According to HSE06 on r2SCAN+rVV10 geometries, an isolated slab with 8 metal-atom layers built from bulk ferroelectric Pca21 ZrO₂ in the (101) orientation (polar axis c, with 1 × (NH2⁻ added on the positive face and H⁺ added on the negative face) per 37 Å² cell) (remark: not checked against measurements; sensitive to the arrangement of H; the k-mesh can miss a band edge) has an electron affinity (from the bulk band edge, polarization's positive face) of 1.55 eV and an electron affinity (from the bulk band edge, polarization's negative face) of 1.30 eV.
According to RPA+rSE@PBEsol//r2SCAN+rVV10, Hf(NMe2)4 adsorbed on fluorinated monoclinic HfO2(001), with 7.6 bridging F per nm² (coverage 0.95 per nm², intact) (remark: not checked against measurements; one of several forms of this termination; the surface is metastable, as it has a lower form) has an adsorption energy (negative if bound) of -3.78 eV.
According to ωB97X-D3(BJ), gaseous c-C4F8O⁺ (doublet, cation of: octafluorotetrahydrofuran) has a shortest C-F bond length of 1.280 Å, a longest C-F bond length of 1.326 Å, a shortest C-O bond length of 1.306 Å, a longest C-O bond length of 1.454 Å, a shortest C-C bond length of 1.578 Å and a longest C-C bond length of 2.039 Å.
According to PBE0-D4//rev-vdW-DF2, solid Ga(C3H9As)I3 (C3H9As has SMILES C[As](C)C) (molecular crystal, space group P-1) (remark: the same calculation in rev-vdW-DF2 missed its lab check on differences between like compounds) has a static sublimation energy (no vibrations) of 125.2 kJ/mol, a sublimation enthalpy at 298 K of 120.8 kJ/mol and a D4 dispersion part of the static sublimation energy of 114.3 kJ/mol.